According to rev-vdW-DF2, the band of the antisymmetric Hf-O stretch of O bonded to four Hf (mixed with the symmetric Hf-O stretch of OH bonded to two Hf; Hf-O stretch of O bonded to C and Hf; one mode per cell) at the reacting site after the step O-H* + Hf(OMe)4 → O-Hf(OMe)3* + MeOH on hydroxylated monoclinic HfO2(-111), with 2.3 terminal OH and 2.3 bridging OH per nm² (1.3 nm² cell) (remark: such values missed their lab check in r2SCAN+rVV10; the product may have lower forms; less sure, as it couples to atoms that were held) has a harmonic vibrational wavenumber ν̃ of 451 cm^-1.
According to RPBE//rev-vdW-DF2, the reaction Hf(N(CH3)2)2CpN* → Hf(N(CH3)2)CpN* + N(CH3)2* on Hf/N-terminated HfN(100) has an intrinsic activation energy of the surface step, from the adsorbed reactant of 0.53 eV.
At the HSE06 on r2SCAN geometries level, an O atom (bonded to 1 In, 1 Ga and 2 Zn at 1.83 to 2.36 Å) in amorphous In-Ga-Zn oxide (In:Ga:Zn = 1:1:2) (defect-free, quenched sample 8) (remark: such values missed their lab check; a learned potential made the glass) shows a ¹⁷O NMR quadrupolar coupling parameter C_Q of -2.02 MHz.
According to r2SCAN, Ag interstitial near the amorphous Al₂O₃/amorphous InGaZn₄O₇ interface (0.1 Å deep in a-InGaZn₄O₇ from interface 1, 4 O bonded in charge state +3, 4 O + 1 Zn bonded in charge state +1) (remark: one site in one model; one charge is only metastable; the glass itself may hold the carrier; not converged with the cell's size; its depth differs with its charge) has a (+3/+2) charge transition level above the VBM of amorphous InGaZn₄O₇ of -0.18 eV.
At the harmonic transition-state theory on optB88-vdW//rev-vdW-DF2 level, dissociation of adsorbed SiH₃CH₃ into SiH₂CH₃* and H* on Si-terminated NiSi₂(111) bearing 5.2 CH₂CHCH₂ per nm² (1.15 nm² surface supercell) (remark: the same calculation in rev-vdW-DF2 missed its lab check on clean surfaces' barriers; the surface itself rearranges; the layer has a lower arrangement that the search missed; the search may have missed a lower arrangement of the layer) shows a log10(k1/s⁻¹), forward step, T = 200 °C of -5.8, a log10(k1/s⁻¹), forward step, T = 300 °C of -3.0, a log10(k1/s⁻¹), forward step, T = 400 °C of -0.9 and a 300 °C reverse rate constant per site at unit coverages, log10(k/s⁻¹) of -2.8.
At the r2SCAN level, cleavage fracture on a (111) plane decorated with As_Si substitutional defects in silicon [Fd3̄m] (As coverage 3.9 atoms nm⁻² or 1 per 2 primitive 1×1 cells, no net cell charge, cleavage through a 2.36 Å interlayer gap) (remark: not checked against measurements; may depend on the slab's thickness; less certain, as the guest may lift the face's reconstruction) shows a relaxed ΔW_sep per As atom (bulk-to-surface E_seg, negative if embrittling) of -1.83 eV, a relative change in relaxed W_sep vs. the pure crystal of -37.8 % and an energy per unit cross-sectional area to cleave into two relaxed surfaces of 1.883 J m-2.
According to HISS, the C_Si–F_O pair in α-quartz silica (spin-polarized, total moment 0 μB at charge state +1 and 1 μB at charge state 0, not the lowest-energy structure but a metastable one at charge state 0) (remark: such values missed their lab check) has a ΔE_rel at q = +1, initial geometry q = 0 of 2.70 eV, a Huang–Rhys factor on the q = +1 potential energy surface, starting from the q = 0 structure of 48, an effective phonon frequency ħΩ for charge state +1 in the +1/0 configuration coordinate diagram of 52 meV, a ΔE_rel at q = 0, initial geometry q = +1 of 2.08 eV, a Huang–Rhys factor on the q = 0 potential energy surface, starting from the q = +1 structure of 33 and an effective phonon frequency ħΩ for charge state 0 in the +1/0 configuration coordinate diagram of 57 meV.
At the r2SCAN level, purple plague [Fm3̄m] (fluorite, sheared on the (001) plane in the [110] direction, all other stresses relaxed to zero) shows a length of the most stretched Al–Al bond at 0% shear strain of 3.003 Å, a length of the most stretched Al–Al bond at 1.4% shear strain of 3.022 Å, a length of the most stretched Al–Al bond at 3.5% shear strain of 3.054 Å, a length of the most stretched Al–Al bond at 7% shear strain of 3.106 Å and a length of the most stretched Al–Al bond at 10.5% shear strain of 3.157 Å.
At the RPBE//rev-vdW-DF2 level, the reaction cyclo[C(CHC)CCCHCH]* → cyclo[CCCCHCH]* + CHC* on Ru(10-15) precovered with 8.9 O per nm² (1.35 nm² surface supercell) (remark: the layer rearranges into a higher form than its reference, and a lower one may exist; the search may have missed a lower arrangement of the layer) shows an intrinsic activation energy of the surface step, from the adsorbed reactant of 1.48 eV, a transition-state energy relative to the separately adsorbed products of 0.88 eV and a ΔΔE_TS (covered − clean, each vs. gas phase) of 2.33 eV.
According to harmonic transition-state theory on optB88-vdW//rev-vdW-DF2, the reaction Rh(cod)(Cp)* + O* → Rh(cod)* + cyclo[CH(O)CHCHCHCH]* on Rh(211) (cod: 1,5-cyclooctadiene) (remark: the same calculation in rev-vdW-DF2 missed its lab check on barriers; an adsorbate's ring lies on the surface, and has nearly left its metal; only an estimate, as no saddle converged) has a log10 of the forward reaction rate per site in s⁻¹ at unit coverages and 200 °C of -0.7, a log10 of the forward reaction rate per site in s⁻¹ at unit coverages and 300 °C of 1.5 and a log10 of the forward reaction rate per site in s⁻¹ at unit coverages and 400 °C of 3.2.
According to LAK ΔSCF on r2SCAN geometries, an O atom (neighbours Ga at 1.89 Å (which has 4 O), Ga at 2.15 Å (5 O), In at 2.22 Å (5 O), In at 2.38 Å (4 O); 2.68 Å from the defect) at interstitial H (charge -1; as H on metal; nearest metals Ga at 1.7 Å, In at 1.8 Å, Ga at 2.7 Å, In at 3.1 Å and Ga at 3.3 Å) in amorphous In-Ga oxide (In:Ga = 1:1) (remark: not checked against measurements; a learned potential made the glass; usually not the lowest form at this charge; includes a lasting rearrangement of the glass; without the cell's charged background, about 0.2 eV higher per unit of positive charge) has an oxygen 1s core-level binding energy minus its mean value in the film without defects of 0.52 eV.
At the r2SCAN+rVV10 level, the etch step (*N)SiF3 + Cl2(g) → *NCl + SiClF3(g) (Cl2 breaking the last Si-N back bond; once the site has reacted with 2 HF; the site also has a dative bond) on (0001)-oriented β-Si₃N₄ covered by NH₂ and NH species at respective areal densities of 6.0 and 6.0 per nm² (1.50 nm² supercell) (remark: this method missed its lab check on barriers; a higher saddle may lie on the way; a lower path may exist; other bonds change too; the reference surface relaxed to a lower form) shows an Ea (from the adsorbed state) of 1.19 eV, an energy of the transition state with respect to the infinitely separated reactants of 0.80 eV and an overall Ea (max. rise from any state to a later one, incl. desorption) of 1.19 eV.
According to r2SCAN, an O atom (neighbours Ga at 1.86 Å (which has 4 O), Ga at 1.89 Å (4 O), Ga at 2.06 Å (4 O); H at 2.28 Å; 2.28 Å from the defect) at interstitial H (charge -1; as H on metal; nearest metals Ga at 1.7 Å, Ga at 1.8 Å, Ga at 2.6 Å, Zn at 2.7 Å and In at 3.1 Å) in amorphous indium gallium zinc oxide with an atomic ratio of In:Ga:Zn = 1:4:1 (remark: such values missed their lab check; a learned potential made the glass; usually not the lowest form at this charge) has a ¹⁷O NMR quadrupolar coupling parameter C_Q of 5.42 MHz and a quadrupolar asymmetry parameter ηQ of 0.33.
According to r2SCAN, the Ge_Al–La_Al pair in α-alumina [R3̄c] (charge -1, atom: O with 2 Al at 1.79 to 1.90 Å, 1 La at 2.13 Å and 1 Ge at 2.20 Å, 2.1 Å from the defect) has a ground-state Bader charge of O of -1.51 e and a Δq_Bader(O) relative to the pristine bulk of 0.17 e.
According to ωB97X-D3(BJ), gaseous BBr2SiHBrCl has a permanent electric dipole moment (μ) of 1.11 D.
At the LAK on r2SCAN geometries level, an O atom (bonded to 2 In, 1 Ga and 1 Zn; 3.41 Å from the defect) at interstitial H (charge -1; as H on metal; nearest metals In at 1.8 Å, In at 1.9 Å, In at 3.1 Å, In at 3.3 Å and Ga at 3.4 Å) in amorphous indium gallium zinc oxide with an atomic ratio of In:Ga:Zn = 3:1:1 (remark: such values missed their lab check; a learned potential made the glass; usually not the lowest form at this charge) shows a ¹⁷O NMR quadrupolar coupling parameter C_Q of -2.12 MHz.